amorphous mixed oxide of indium, gallium and zinc in the atomic proportions 3:1:2, metal with a share of the trapped electrons at an O vacancy holding one H (charge -1; with two electrons trapped on metals) | LAK on r2SCAN geometries (remark: such values missed their lab check, which had only other elements; a learned potential made the glass; most sites may ionize in a larger cell; some sites include a lasting rearrangement of the glass; most sites are probably less stable than at charge +1) | average magnitude of C_Q = e²qQ/h for ¹¹⁵In over 16 sites where the species is In: 264 MHz | minimum magnitude of the ¹¹⁵In quadrupolar coupling constant C_Q over 16 In sites: 87 MHz | magnitude of the ¹¹⁵In NQCC C_Q, highest of 16 In-occupied sites: 419 MHz | ¹¹⁵In NQCC (C_Q) magnitude scatter (1σ, N = 16 In sites): 97 MHz | average magnitude of C_Q = e²qQ/h for ¹¹⁵In over the 6 sites with In–O coordination number 3: 327 MHz | average magnitude of C_Q = e²qQ/h for ¹¹⁵In over the 4 sites with In–O coordination number 4: 269 MHz